With r²SCAN+U, we obtain for Ni2SnO4 in Fd-3m an elastic shear modulus of 60 GPa and an elastic modulus of 162 GPa.
With DFT (r2SCAN), we obtain for MgBe2Te3 in Cc an elastic shear modulus of 27 GPa and an elastic modulus of 69 GPa.
With DFT (r2SCAN), we obtain for Ti4SiN3 in #194 an elastic shear modulus of 151 GPa and an elastic modulus of 371 GPa.
With r²SCAN+U, we obtain for Fe10O11 in #2 an elastic shear modulus of 65 GPa and an elastic modulus of 172 GPa.
Calculations on SrAl2Se4 in #66 with DFT (r2SCAN) yield an elastic shear modulus of 21 GPa and an elastic modulus of 53 GPa.
With DFT (r2SCAN), we obtain for Zr6ZnSn in #187 an elastic shear modulus of 45 GPa and an elastic modulus of 117 GPa.
Calculations on ZnTeO4 in #216 with DFT (r2SCAN) yield an elastic shear modulus of 9 GPa and an elastic modulus of 27 GPa.
Calculations on Ti3Se in #63 with DFT (r2SCAN) yield an elastic shear modulus of 68 GPa and an elastic modulus of 176 GPa.
With r²SCAN+rVV10, we obtain for ordered Ga0.75Al0.25Sb in #215 an elastic shear modulus of 34 GPa and an elastic modulus of 85 GPa.
Calculations on LaCoSb2 in P4/nmm with DFT (r2SCAN) yield an elastic shear modulus of 37 GPa and an elastic modulus of 94 GPa.
Measurements on S (Fddd) find a Young's modulus of 19.5 GPa. Measurements on S (orthorhombic, Fddd) find a shear modulus of 5.3 GPa (single crystal, 298 K, isotropic average). With r²SCAN+D4, we obtain for S in #60 an elastic shear modulus of 3 GPa and an elastic modulus of 9 GPa.
Calculations on Ta3Nb2B6 in #65 with DFT (r2SCAN) yield an elastic shear modulus of 224 GPa and an elastic modulus of 536 GPa.